- aqueous germanium–germanium bond oxidation in the Ge(GeH3)2F–GeH3 cluster model of Ge with HO2⁻ as the oxidant, 1 M etchant, +3 explicit H2O, multi-step oxidation: ωB97M-V/C-PCM//B3LYP-D4 (remark: this method missed its lab check; ωB97M-V's barriers for Ge and SiGe are far above those from measured etch rates) Gibbs energy barrier at 25 °C (largest rise from the reactants or any minimum reached first) 84.5 kJ/mol, log10 of the Eyring rate per bond in s⁻¹ (25 °C, 1 mol/L of etchant) -2.0
- gas-phase reaction SiH3Cl + NH3 → SiH3(NH2) + HCl: transition-state theory on CCSD(T)//PBE0-D3(BJ) (remark: not checked against measurements; the barrier from the reactants' complex may be much higher) log10 of the rate per molecule in s⁻¹ under 100 Pa of the co-reactant (200 °C) -4.3, log10 of the rate per molecule in s⁻¹ under 100 Pa of the co-reactant (300 °C) -3.1, log10 of the rate per molecule in s⁻¹ under 100 Pa of the co-reactant (400 °C) -2.2
- the gas-phase dissociative ionization e⁻ + SiF2I → SiF2⁺ + I + 2 e⁻: CCSD(T)//ωB97X-D3(BJ) (remark: not checked against measurements) thermochemical threshold energy at 0 K 11.83 eV
- an adatom of O on free-standing monolayer WSe2 (2H) under 4% biaxial tension: rev-vdW-DF2 (remark: the same atoms are lower as another defect; not checked against measurements) binding energy of the free neutral atom to the sheet (positive if bound) 2.82 eV
- W (#229), substitutional Pd on the W site at the 1/2⟨111⟩ 71° mixed dislocation, b = 1/2⟨111⟩, line direction ⟨111⟩, slip plane (110), defect spacing of 8.2 Å along the line: GGA-PBEsol (remark: the same calculation in r2SCAN missed its lab check) binding energy to the dislocation (positive if they attract) 1.12 eV
- SiO2/Si(001) system with nitrogen incorporation, Si atom (bonded to 3 Si at 2.34 to 2.37 Å; 0.0 Å from the defect's centre; 0.3 Å into the Si from the interface) at a Si dangling bond (backed by three Si, a model of the Pb1 centre) (charge -1; 0.3 Å into the Si from the interface) in a stack: HSE06 ΔSCF (remark: atoms' shifts narrowly missed their lab check; one small model of the interface; the frozen core made Si's shifts 12% too large in test molecules) core-level Si 2p binding-energy shift (relative to the mean line inside the Si without the defect) -1.53 eV
- Si27C18O45H54 supercell representing low-k OSG (SiCOH) with 2 terminal methyls per 3 Si, reaction Si-O + HBr → Si-Br + H-O of one molecule with one Si-O bond, in the pre-reaction complex at one 1.63 Å bond selected for its low-energy transition state, attacked Si coordinated to 3 O and 1 C, leaving O to 2 Si at 140° to that bond: r2SCAN+rVV10 (remark: the glass is a bond-switching model) distance from the attacked Si to the leaving O 1.65 Å, distance from the attacked Si to the molecule's Br 4.02 Å, distance from the molecule's Br to the transferred H 1.44 Å, distance from the leaving O to the transferred H 1.97 Å
- Ru at the Σ5 (310)[001] symmetric tilt grain boundary in fcc Cu, substituting for Cu, 1.24 solute atoms per nm²: PBEsol + Landauer transport (remark: the same calculation in r2SCAN missed its lab check on pure metals' clean boundaries; what a magnetic solute adds depends strongly on the functional; the functionals differ on the solute's moment; may not be converged; its magnetic state is unsure) specific resistance of one spin channel alone (spin up) 0.625 fΩ m², specific resistance of one spin channel alone (spin down) 0.625 fΩ m²
- amorphous Al2O3 with 7.2 OH per nm², band of the O-H stretch of OH bonded to Al (3 modes per cell), 1.1 nm² cell: rev-vdW-DF2 (remark: not checked against measurements; one small patch, and a learned potential made the glass) infrared intensity (per cell, field normal to the surface) 42 km/mol
- amorphous In-Ga-Zn oxide (In:Ga:Zn = 10:1:1), O atom (bonded to 4 In at 2.10 to 2.32 Å), defect-free, quenched sample 2: r2SCAN meta-GGA (remark: such values missed their lab check; a learned potential made the glass) quadrupole coupling C_Q of ¹⁷O -1.02 MHz, field-gradient asymmetry η 0.87
- [SbCl(OH)2](aq) + H2O ⇌ [SbCl(OH)3]⁻(aq) + H⁺(aq): ωB97M-V/SMD//B3LYP-D4 with 12 explicit outer waters plus a DLPNO-CCSD(T) correction found without them (remark: the same calculation in ωB97M-V/SMD missed its lab check; the method's mean absolute error on like measurements is 1.9 log units) pKa at 25 °C 3.1
- initially bare NiSi(010), in the setting Pnma, whose b is the shortest axis, after adsorbing 14.2 Br per nm², removal of one surface atom as Ni(g), 1.13 nm² cell: RPBE//r2SCAN+rVV10 (remark: not checked against measurements; a rebuilt layer, which a real surface needn't reach; an upper bound; the starting surface has a lower form) removal energy (at the easiest site found, with any ligands taken from the surface) 4.37 eV